compound; space group; functional; formation energy [eV per atom]
cubic Ca3FeScSi3O12; Ia-3, no. 206; r2SCAN+U; -3.26